Calculated properties

At the r2SCAN+rVV10 level, hexagonal Tl₃PO₄ (space group P6₃, no. 173) shows a mass per unit volume of 7.90 g/cc, a decomposition energy (negative if stable) of -184 meV atom⁻¹ and an atomisation energy per atom of 4.45 eV/atom.
According to r2SCAN meta-GGA, TaNb2InC2 (space group R3m) has a mass per unit volume of 9.91 g/cc, a decomposition energy (negative if stable) of -20 meV atom⁻¹, an atomisation energy per atom of 7.02 eV/atom and a density of states at the Fermi level of 0.20 per eV per atom.
According to r2SCAN+rVV10, hexagonal BaAg₂O₂ (space group P6/mmm, no. 191) has a mass per unit volume of 7.33 g/cc, an atomisation energy per atom of 3.83 eV/atom and a density of states at the Fermi level of 0.308 per eV per atom.
At the r2SCAN+rVV10 level, hexagonal Hf₂N₂Se (space group P6₃/mmc, no. 194) shows a mass per unit volume of 10.41 g/cc, a decomposition energy (negative if stable) of -125 meV atom⁻¹ and an atomisation energy per atom of 7.08 eV/atom.
According to r2SCAN meta-GGA, orthorhombic Ac₂CuSe (space group Cmcm, no. 63) has a mass per unit volume of 8.04 g/cc, an atomisation energy per atom of 4.46 eV/atom and a density of states at the Fermi level of 0.688 per eV per atom.
At the r2SCAN+rVV10 level, K4Ag2O (space group I4/mmm) shows a mass per unit volume of 2.80 g/cc, a decomposition energy (negative if stable) of 143 meV atom⁻¹ and an atomisation energy per atom of 2.22 eV/atom.
According to r2SCAN+rVV10, rhombohedral Na₄HgSb₂ (space group R-3m, no. 166) has a mass per unit volume of 3.85 g/cc, a decomposition energy (negative if stable) of 24 meV atom⁻¹ and an atomisation energy per atom of 2.00 eV/atom.
At the r2SCAN+rVV10 level, Ta3TeSe5 (space group Cm) shows a mass per unit volume of 8.59 g/cc, a decomposition energy (negative if stable) of 26 meV atom⁻¹, an atomisation energy per atom of 5.39 eV/atom and a density of states at the Fermi level of 0.41 per eV per atom.
At the optB86b-vdW level, BaPtP (space group P-6m2) shows a mass per unit volume of 8.39 g/cc, a decomposition energy (negative if stable) of 68 meV atom⁻¹ and a density of states at the Fermi level of 0.52 per eV per atom.
At the r2SCAN meta-GGA level, LaAuSiH (space group P-3m1) shows a mass per unit volume of 8.61 g/cc, a decomposition energy (negative if stable) of -23 meV atom⁻¹ and a density of states at the Fermi level of 0.32 per eV per atom.
At the DFT (PBEsol) level, hexagonal ReB₆ (space group P-6m2, no. 187) shows a mass per unit volume of 7.45 g/cc and a density of states at the Fermi level of 0.28 per eV per atom.
According to r2SCAN+rVV10, rhombohedral Cs₃Zr₄Se₈ (space group R3m, no. 160) has a mass per unit volume of 5.27 g/cc, a decomposition energy (negative if stable) of 37 meV atom⁻¹, an atomisation energy per atom of 4.80 eV/atom and a density of states at the Fermi level of 0.43 per eV per atom.
At the r2SCAN meta-GGA level, hexagonal HfRhGa (space group P-62m, no. 189) shows a mass per unit volume of 11.73 g/cc, a decomposition energy (negative if stable) of -18 meV atom⁻¹, an atomisation energy per atom of 5.75 eV/atom and a density of states at the Fermi level of 0.60 per eV per atom.
At the r2SCAN meta-GGA level, NbFeSb (space group F-43m) shows a mass per unit volume of 8.64 g/cc, a decomposition energy (negative if stable) of -19 meV atom⁻¹ and an atomisation energy per atom of 4.80 eV/atom.
At the r2SCAN+rVV10 level, triclinic NaAs₃O₄Cl₂ (space group P1, no. 1) shows a mass per unit volume of 3.84 g/cc, a decomposition energy (negative if stable) of 53 meV atom⁻¹ and an atomisation energy per atom of 3.80 eV/atom.
At the r2SCAN meta-GGA level, TaOsSb (space group P4/nmm) shows a mass per unit volume of 14.31 g/cc, a decomposition energy (negative if stable) of 511 meV atom⁻¹, an atomisation energy per atom of 5.98 eV/atom and a density of states at the Fermi level of 0.72 per eV per atom.
At the r2SCAN meta-GGA level, orthorhombic Y₃Ni₄Ga₇ (space group Immm, no. 71) shows a mass per unit volume of 7.02 g/cc, a decomposition energy (negative if stable) of 72 meV atom⁻¹, an atomisation energy per atom of 4.23 eV/atom and a density of states at the Fermi level of 0.54 per eV per atom.
According to r2SCAN meta-GGA, rhombohedral Hg₂ZrF₆ (space group R3, no. 146) has a mass per unit volume of 6.31 g/cc, a decomposition energy (negative if stable) of 113 meV atom⁻¹ and an atomisation energy per atom of 4.06 eV/atom.
According to r2SCAN+rVV10, tetragonal Si(CN₂)₂ (space group P-4, no. 81) has a mass per unit volume of 1.51 g/cc, a decomposition energy (negative if stable) of 256 meV atom⁻¹ and an atomisation energy per atom of 5.84 eV/atom.
According to r2SCAN meta-GGA, Os2AlSi (space group Pmma) has a mass per unit volume of 13.90 g/cc, an atomisation energy per atom of 6.58 eV/atom and a density of states at the Fermi level of 0.45 per eV per atom.
At the r2SCAN+rVV10 level, tetragonal Au₂(SO₄)₃ (space group I4₁/a, no. 88) shows a mass per unit volume of 3.17 g/cc and an atomisation energy per atom of 3.90 eV/atom.
According to r2SCAN meta-GGA, La4BC5 (space group P2/m) has a mass per unit volume of 6.08 g/cc, an atomisation energy per atom of 6.35 eV/atom and a density of states at the Fermi level of 0.35 per eV per atom.
According to r2SCAN meta-GGA, cubic Li₃NbS₄ (space group P-43m, no. 215) has a mass per unit volume of 1.80 g/cc, a decomposition energy (negative if stable) of 50 meV atom⁻¹ and an atomisation energy per atom of 4.18 eV/atom. As measured, Li3NbS4 (rock salt) has a density of 2.92 g/cm³ (powder, mechanochemically prepared, may contain amorphous phase, gas pycnometry).
At the r2SCAN meta-GGA level, trigonal TiMnCo₃Sn (space group P3m1, no. 156) shows a mass per unit volume of 8.33 g/cc, an atomisation energy per atom of 4.52 eV/atom and a density of states at the Fermi level of 0.27 per eV per atom.
According to r2SCAN meta-GGA, hexagonal Ni₂AlSi (space group P6₃/mmc, no. 194) has a mass per unit volume of 5.97 g/cc, a decomposition energy (negative if stable) of -6 meV atom⁻¹, an atomisation energy per atom of 4.98 eV/atom and a density of states at the Fermi level of 0.27 per eV per atom.
According to r2SCAN meta-GGA, tetragonal YbAg₂Si₂ (space group I4/mmm, no. 139) has a mass per unit volume of 7.98 g/cc, a decomposition energy (negative if stable) of -5 meV atom⁻¹, an atomisation energy per atom of 3.77 eV/atom and a density of states at the Fermi level of 0.45 per eV per atom.
At the DFT (PBEsol) level, monoclinic La₆RuPt (space group P2₁/m, no. 11) shows a mass per unit volume of 7.93 g/cc and a density of states at the Fermi level of 1.23 per eV per atom.
At the r2SCAN+rVV10 level, orthorhombic SrSnSe₂ (space group Pmn2₁, no. 31) shows a mass per unit volume of 5.18 g/cc and an atomisation energy per atom of 4.08 eV/atom.
At the rev-vdW-DF2 level, orthorhombic Hf₅SbTe₄ (space group Amm2, no. 38) shows a mass per unit volume of 10.84 g/cc and a density of states at the Fermi level of 0.35 per eV per atom.
According to r2SCAN+rVV10, Cs2RbAu3P2 (space group R-3m) has a mass per unit volume of 6.77 g/cc, a decomposition energy (negative if stable) of 30 meV atom⁻¹ and an atomisation energy per atom of 3.17 eV/atom.
At the r2SCAN meta-GGA level, hexagonal Tc₂BH (space group P6₃/mmc, no. 194) shows a mass per unit volume of 9.39 g/cc, an atomisation energy per atom of 5.51 eV/atom and a density of states at the Fermi level of 0.26 per eV per atom.
At the r2SCAN meta-GGA level, monoclinic ScZr₂S₄ (space group P2/m, no. 10) shows a mass per unit volume of 4.28 g/cc, a decomposition energy (negative if stable) of 36 meV atom⁻¹, an atomisation energy per atom of 5.84 eV/atom and a density of states at the Fermi level of 0.49 per eV per atom.